| compound | case | theory | remark | result |
|---|---|---|---|---|
| amorphous SiO2 with 4.1 OH per nm² | C atom (in C8H20HfN2; bonded to 2 H, N and C; one of 4 alike) of the adsorbed product of the step O-H* + O-Hf(NEt2)3* → (O)2Hf(NEt2)2* + HNEt2 (earlier: Hf(NEt2)4 binds at O-H and loses NEt2 as HNEt2), coverage 0.69 per nm² | HSE06 ΔSCF on r2SCAN+rVV10 geometries | not checked against measurements; one small patch, and a learned potential made the glass; the surface is metastable, as it has a lower form; the product may have lower forms | core-level C 1s binding-energy shift (relative to C bonded to 2 H, N and C in gaseous Hf(NEt2)4) -0.01 eV |
| amorphous InGaZnO4 with 6.9 OH per nm² | reaction O-H* + ZnEt2 → O-ZnEt* + C2H6 (first ligand exchange), 1.16 nm² cell | HSE06-D3(BJ)//r2SCAN+rVV10 | r2SCAN+rVV10 missed its lab check on barriers; one patch of a glass that a learned potential made | activation energy with respect to the adsorbed reactant 0.59 eV; apparent activation energy (TS relative to the separated reactants) -0.68 eV; backward barrier from the adsorbed products 1.19 eV; overall reaction barrier, maximum energy rise from any state to a subsequent state, including product desorption 0.59 eV |
| pristine Ru(0001) surface | reaction Et* → CH2=CH2* + H* (ligand's decomposition on a metal; following C2H6 → Et* + H), 1.01 nm² surface cell | r2SCAN+rVV10 | - | transition-state interatomic distance of the C–H bond broken in the reaction 1.49 angstrom; lower bound on the TS imaginary frequency 900 1/cm |
| SiO$_2$/Si$_{0.75}$Ge$_{0.25}$(110) strained to Si | Si atom (bonded to 4 Si at 2.34 to 2.35 Å; 2.6 Å from the defect's centre; 6.5 Å into the Si0.75Ge0.25 from the interface) at interstitial H (charge -1; 8.5 Å into the Si0.75Ge0.25 from the interface) in a stack | HSE06 ΔSCF | atoms' shifts narrowly missed their lab check; one small model of the interface; the frozen core made Si's shifts 12% too large in test molecules | shift in the silicon 2p core-electron binding energy from its mean inside the pristine Si$_{0.75}$Ge$_{0.25}$ -0.59 eV |